First-principles data

Compound & Symmetry & Case & Method & Third-order force as a percentage of the second-order force for classical thermal displacements & Percentage contribution of four-phonon processes to the scattering of heat-carrying phonons & Percentage contribution of tunneling to thermal conductivity \\
\hline
ScSr$_{2}$SbO$_{6}$ & P2$_{1}$/c, #14 & at 600 K & r2SCAN meta-GGA & 19 & 21 & 35 \\